First-principles data

| crystal | space group | case | method | remark | result |
|---|---|---|---|---|---|
| Si–H cleavage of Si(OH)F2-H by F⁻ (in water) | - | with 3 extra explicit water molecules and 1 M etchant, via an associative route | DLPNO-CCSD(T)/CBS//B3LYP-D4 plus ωB97M-V/SMD solvation | this method missed its lab check; the change with temperature is unreliable | log10 of the pseudo-first-order Eyring rate constant per bond in s⁻¹ at 80 °C and 1 mol/L etchant -3.9 |
| gallium antimonide | F-43m | Bi_Sb at the ISF on the (111) plane, charge state 0 | DFT-r2SCAN | - | Bader charge on Bi at the site closest to the fault plane -0.30 e; nearest-neighbor distance of Bi on the site nearest the fault plane 2.72 angstrom; Bader charge on Bi in the bulk-like region far from the fault -0.30 e; distance between Bi and its closest neighboring atom, far from the fault 2.716 angstrom; relaxation volume Ω_rel in the bulk-like region distant from the fault 5.9 Å³ |
| ferroelectric lithium tantalate | - | W interstitial, under the most favourable growth conditions for the dopant, Δμ_W = 0 eV relative to the elemental phase | r2SCAN with HSE06 band edges | a lower state may be missing; not checked against measurements | formation energy at the VBM for charge state +1 0.41 eV; formation energy at the VBM for charge state 0 4.97 eV |
| polar orthorhombic (Pca21) Hf0.5Zr0.5O2 with Sm on 6.25% of the cation sites and compensating vacancies on 1.56% of the O sites | - | stress-free, one quasi-random Hf15Zr15Sm2O63 cell, single domain, axis 1 the long one and 3 along the polarization as counted from fluorite | DFT-PBEsol | not checked against measurements | e33 piezoelectric coefficient -1.46 C/m²; e31 piezoelectric coefficient -1.34 C/m²; e32 piezoelectric coefficient -1.58 C/m²; e15 piezoelectric coefficient -0.21 C/m²; e24 piezoelectric coefficient 0.69 C/m² |
| acid hydrolysis of the Si–N bond in the silicon nitride cluster model Si(OH)3-NH2 by H3O⁺ in aqueous solution | - | 2 extra explicit H2O, [etchant] = 1 M, associative alternative to the lowest pathway found | r2SCAN-D4/SMD//B3LYP-D4 | this method missed its lab check; ωB97M-V's Si-N barriers are far below those from measured etch rates | Δ‡G at 25 °C (greatest increase from the reactants or any preceding local minimum) 29.7 kJ/mol |
| cyclo-CH2CH2CH2CHCH adsorption structure on CoSi2(110) with Co/Si surface termination | - | - | RPBE//rev-vdW-DF2 | the same calculation in rev-vdW-DF2 missed its lab check | E_ads (negative if bound) -0.44 eV; formation energy with CH4(g) and H2(g) as reference states 4.93 eV |
| CaPdIn | Pnma | relaxed using the r2SCAN functional, b the shortest axis and c the longest | r2SCAN + SOC + Boltzmann transport with a constant mean free path | the same calculation in r2SCAN missed its lab check; so anisotropic that a polycrystal's value can lie far from the mean | 1/(e·abs(mean R_H)) at 295 K 3.04 ×10²² cm⁻³; Hall mobility per nanometre of carrier mean free path (T = 295 K) 1.21 cm² V⁻¹ s⁻¹ |
| a-SiCN:H (39 at.% H, Si36N22C28H54) | - | reaction Si-CH3 + CH3OH → Si-OCH3 + CH4 of one molecule with one Si-CH3 bond, local environment of one bond selected as typical: 1.87 Å long, 1 H and 3 C on the attacked Si, 3 H and 1 Si on the outgoing C, whose other bonds lie at 105°, 113° and 114° to it | r2SCAN on r2SCAN+rVV10 geometries | barely checked against measurements; the glass is a bond-switching model; probably about 0.2 eV too low, to judge by coupled cluster on molecules | transition-state energy relative to the gas-phase molecule and pristine glass 2.20 eV; activation energy relative to the molecule's lowest-energy state next to the bond 2.53 eV |
| atomic O adsorbed on Ru(0001) precovered with 5.9 N per nm² | - | 1.02 nm² cell | rev-vdW-DF2 | - | shortest O–Ru bond length between adsorbate and surface 1.96 angstrom |
| a-InGaZnO4 (low density, 5.24 g/cc) | - | O atom (bonded to 3 In and 1 Ga; 2.76 Å from the defect) at interstitial H (charge -1; as a hydroxyl; nearest metals Zn at 2.4 Å, In at 2.6 Å, In at 3.0 Å, Ga at 3.2 Å and Ga at 3.2 Å) | DFT-r2SCAN | not checked against measurements; a learned potential made the glass; metals trap two of the electrons, and in HSE06 such forms are almost never as stable as charge +1; includes a lasting rearrangement of the glass; without the cell's charged background, about 0.2 eV higher per unit of positive charge; with the core hole its sign may differ | initial-state O 1s core-level binding energy shift relative to the O average in the defect-free film 0.18 eV; O 1s BE shift (initial state only, same atom, defective minus pristine) -0.02 eV |
| aqueous cleavage of the Si-O bond of Si(OH)3-OSO2OH (a cluster model of SiO2 in sulfuric acid) by water (helped by H3PO4) | - | 3 extra explicit H2O, [etchant] = 1 M, associative alternative to the lowest pathway found | r2SCAN-D4/SMD//B3LYP-D4 | this method missed its lab check | Δ‡G at 25 °C (greatest increase from the reactants or any preceding local minimum) 43.0 kJ/mol |
| fully OH-functionalized Si(111), one OH per top-layer atom | - | surface O atom (bonded to H and Si; level with the surface's top heavy atom; one of 9 alike) | r2SCAN+rVV10 | an idealized termination | length of the O–H bond 0.96 angstrom; length of the O–Si bond 1.67 angstrom |
| clean Si(001)-2×1, with its top three layers of Ge | - | reaction SiH2Cl2(g) → SiHCl2* + H* (dissociative adsorption) at the two atoms of one dimer (bare Ge and bare Ge), 2.36 nm² cell | HSE06-D3(BJ)//r2SCAN+rVV10 | not checked against measurements | adsorption energy before reaction (negative if bound) -0.55 eV; E_rxn (product vs. separated reactants) -1.81 eV |
| aqueous-phase scission of the tin–oxygen bond in Sn(OH)3-OSn(OH)3 (a molecular model for SnO2) by the F⁻ ion | - | 6 additional explicit waters, etchant concentration 1 mol/L, via initial coordination of the entering group to the metal | ωB97M-V/SMD//B3LYP-D4 | this method missed its lab check; the change with temperature is unreliable; rough, as its top isn't a saddle; a lower path may exist; the metal has fewer neighbors than in many solids, so may react far more easily than its film; the metal may hold too few waters; ωB97M-V's barriers on metals are below measured ones; forms with a further bridge, which can be much lower, were left out | Δ‡G at 80 °C (greatest increase from the reactants or any preceding local minimum) 84.8 kJ/mol; log10 of the pseudo-first-order Eyring rate constant per bond in s⁻¹ at 80 °C and 1 mol/L etchant 0.3 |
| TiN(100) (clean surface) | - | reaction Ru(C6H6)(chd) → Ru(chd)* + C6H6* (Ru(C6H6)(chd) = (benzene)(1,3-cyclohexadiene)ruthenium) at a full inhibitor layer of bis(dimethylamino)dimethylsilane (bound by SiMe2(NMe2)2 → SiC4H12N* + C2H6N*; 1.1 per nm²), less one molecule per cell,, surface cell area 1.78 nm² | r2SCAN+rVV10 | not checked against measurements | E(adsorbed products) − E(separated reactants) -1.90 eV |
| gas-phase dissociative electron attachment e⁻ + Si(O)MeF → SiMeF⁻ + O | - | - | PBE0-D3(BJ)//ωB97X-D3(BJ) | not checked against measurements | thermodynamic threshold (T = 0 K) 5.60 eV |